[DFT-r2SCAN] Fe₄Sb₂V₉W₃ [Imm2, No. 44]: mean atomic volume = 15.0 Å³/atom